DFT results

Calculations on CaCsP (space group #129) with GGA-PBEsol yield a bulk modulus B0 of 24 GPa.

With MACE-MPA-0 (machine-learned potential), we obtain for AlMg3ScO6 (space group #160) a bulk modulus B0 of 145 GPa.

With GGA-PBEsol, we obtain for ordered Mg0.25Zn0.75Po (space group #215) a bulk modulus B0 of 39 GPa.

With HISS, we obtain for HfMnCoSn (space group F-43m) a bulk modulus B0 of 196 GPa.

Calculations on Ca4Se3 (space group #166) with PET-OMat-S (machine-learned potential) yield a bulk modulus B0 of 34 GPa.

With r²SCAN, we obtain for Pb2CaS3 (space group #164) a bulk modulus B0 of 59 GPa.

With DFT-LDA, we obtain for CoRh2Ge (space group #139) a bulk modulus B0 of 252 GPa.

Calculations on Al2Ru (space group #225) (in the PtAl2 lattice) with r²SCAN yield a bulk modulus B0 of 115 GPa.

With PET-OMat-S (machine-learned potential), we obtain for Zr3Rh4Ni (space group P4/mmm) a bulk modulus B0 of 160 GPa.

Calculations on Cu2W3Ta (space group #65) with r²SCAN yield a bulk modulus B0 of 233 GPa.

Calculations on Ba4SrCaN2Bi2 (space group Cmmm) with SevenNet-0 (machine-learned potential) yield a bulk modulus B0 of 41 GPa.

With SevenNet-0 (machine-learned potential), we obtain for NiCo2Fe (space group #119) a bulk modulus B0 of 152 GPa.

Calculations on ZrNbSi2Sb2 (space group P4mm) with GGA-PBEsol yield a bulk modulus B0 of 131 GPa.

Calculations on C15 ScIr2 (space group Fd-3m) (on the lattice of UIr2) with CHGNet 0.3.0 (machine-learned potential) yield a bulk modulus B0 of 190 GPa.

Calculations on ordered AlP0.4As0.2Sb0.4 (space group #8) with PET-OMAD-S (machine-learned potential) yield a bulk modulus B0 of 65 GPa.

With PET-OMat-S (machine-learned potential), we obtain for CrV2Si6 (space group #21) a bulk modulus B0 of 182 GPa.

With DFT-LDA, we obtain for In3Ca (space group #221) a bulk modulus B0 of 51 GPa.

Calculations on TiNb3P4 (space group Pmm2) with PET-OMat-S (machine-learned potential) yield a bulk modulus B0 of 153 GPa.

With DFT-LDA, we obtain for RhSBr (space group P3m1) a bulk modulus B0 of 41 GPa.

Calculations on BaCa2Al (space group Cmcm) (on the lattice of BaCa2Sn) with r²SCAN yield a bulk modulus B0 of 20 GPa.

With SG4, we obtain for Cu2GeS2Te (space group #44) a bulk modulus B0 of 76 GPa.

With PET-OMat-S (machine-learned potential), we obtain for Pt5YAs (space group #123) a bulk modulus B0 of 171 GPa.

Calculations on Lu2MgSiO6 (space group #148) with MACE-MPA-0 (machine-learned potential) yield a bulk modulus B0 of 111 GPa.

With PET-OMat-S (machine-learned potential), we obtain for Co3Ti2Si (space group P-3m1) a bulk modulus B0 of 181 GPa.